## a free-standing (010) film of 10 cation layers cut from β (C2/m) Ga2O3, indexed on a 12.2 × 3.0 × 5.8 Å cell, with 2 H2O taken up on each face per 69 Å² cell
r2SCAN+rVV10 results
remark: not checked against measurements; sensitive to the arrangement of H
interlayer separation Δz between cation planes 7 and 8 (plane 1 on the higher-vacuum-level side): 1.492 angstrom
interlayer separation Δz between cation planes 8 and 9 (plane 1 on the higher-vacuum-level side): 1.600 angstrom
interlayer separation Δz between cation planes 9 and 10 (plane 1 on the higher-vacuum-level side): 1.353 angstrom